Computed values

zinc-blende ZnSe (F-43m), Al on Zn's site next to interstitial H, charge 0, C3v symmetry by HSE06 at r2SCAN's lattice → Al–H bond length at the defect (64-site supercell, single k-point) 1.624 Å